DFT results

monoclinic hafnium vanadium oxide (HfV₃O₉) (Cc, no. 9) / r2SCAN+U (remark: the magnetic order is undecided) / net magnetic moment: 0.1 μB per atom
Be2PN3 (Pnma) / r²SCAN / density: 3.17 g/cm³ / energy above competing phases: 24 meV/atom / cohesive energy: 5.37 eV/atom
orthorhombic TlPbZrTaO₆ (Pmn2₁, no. 31), element: Zr / harmonic phonons in HSE06 (as a correction to r2SCAN's) / lowest optical phonon at Γ (negative if imaginary) by HSE06: 26 cm⁻¹ / highest phonon at Γ without the LO shift by HSE06: 856 cm⁻¹ / lowest phonon among the waves that double the cell (negative if imaginary) by HSE06: 18 cm⁻¹ / top of the phonon spectrum by HSE06: 856 cm⁻¹
tetragonal magnesium zinc arsenide (MgZn₂As₂) (I4₁/acd, no. 142), temperature: 300 / Boltzmann equation in PET-MAD, on a structure that the potential relaxed and DFT didn't / mean lattice thermal conductivity at 300 K by the Boltzmann equation in a learned potential: 1.29 W/(m K) / lattice thermal conductivity in its best direction at 300 K by the Boltzmann equation in a learned potential: 1.30 W/(m K) / lattice thermal conductivity in its worst direction at 300 K by the Boltzmann equation in a learned potential: 1.26 W/(m K) / ratio of the best direction's lattice thermal conductivity to the worst's at 300 K by the Boltzmann equation in a learned potential: 1.04 / mean lattice thermal conductivity with one isotope of each element at 300 K by the Boltzmann equation in a learned potential: 1.29 W/(m K) / mean width of the phonons, as a share of their frequency, at 300 K by the Boltzmann equation in a learned potential: 5.21 %
CsRb2BaBi4O12 (P4/mmm) / r2SCAN+rVV10 / shear modulus: 83 GPa / Young's modulus: 203 GPa
orthorhombic Li₃AuCdAlAs₃ (C222₁, no. 20), (310) face / r²SCAN / surface energy: 0.5 J/m²
Ni3InGa2 (P4/mmm) / PBEsol / formation energy: -0.3 eV per atom
Hf3NH4 (R-3m) / PBEsol / bulk modulus: 186 GPa
trigonal indium iodide (InI₃) (P3̄, no. 147), temperature: 300 / PET-MAD, anharmonic (SCPH), on a structure that the potential relaxed and DFT didn't / lowest static frequency in the superlattice at 300 K by SCPH in a learned potential: 12 cm⁻¹ / static frequency of the softest mode that doubles the cell at 300 K by SCPH in a learned potential: 21 cm⁻¹ / anharmonicity σ, with zero-point motion, at 300 K by SCPH in a learned potential: 0.34 / vibrational free energy at 300 K by SCPH in a learned potential: -82.2 meV per atom / anharmonicity σ, without zero-point motion, at 300 K by SCPH in a learned potential: 0.34
hexagonal scandium hafnium beryllium germanide (ScHf₃Be₄Ge₄) (P6̄m2, no. 187) / PBEsol / bulk modulus: 134 GPa
monoclinic barium thorium oxide (BaTh₂O₅) (P2₁/c, no. 14), nonmagnetic calculation / HSE06 / theoretical least direct gap: 5.04 eV / density: 9.05 g/cm³
orthorhombic bismuth tin oxide (Bi₃SnO₇) (C222₁, no. 20) / Meep, on r2SCAN with the gap of HSE06 / wire-grid extinction ratio at 365 nm: 3.4 dB / wire-grid transmittance at 365 nm: 89 %